formula; space group; case; theory; remark; magnetization M [μB/atom]
Fe2Pd6CuAg; Cm; -; DFT (r2SCAN); -; 0.8
rubidium chromium hydride (Rb3CrH6); Fm-3m, no. 225; (110) surface plane, 12.3 Å slab; DFT (PBEsol); -; 0.3
Li2MnTeO6(100); C2, no. 5; 9.5 Å slab; DFT (PBEsol); -; 0.3
Mn2CoNi intermetallic; I-4m2, no. 119; -; DFT (PBEsol); doubtful; 0.3
cobalt; -; thin film exposing the (0001) face, about 10 Å thick, with iridium in place of the outermost cobalt; MS1; -; 1.1
In2V2O7; C2/m; -; hybrid DFT (HSE06); -; 0.2
Co8Au intermetallic; I4/mmm, no. 139; -; DFT (PBEsol); -; 1.5
GdB2; -; (11-20) film, about 8 Å thick; DFT (r2SCAN); -; 2.5
full-Heusler MnPd2Sn(110); -; 8.9 Å slab; DFT (PBEsol); -; 1.1
PtCo3Ni; Cm; -; DFT (PBEsol); -; 1.2
chromium iron antimonide (CrFeSb4); P2/m, no. 10; (110) surface plane, 8.3 Å slab; DFT (PBEsol); -; 0.6
FeRh2Co intermetallic; I-4m2, no. 119; (100) surface plane, 5.5 Å slab; hybrid DFT (HSE06); -; 1.9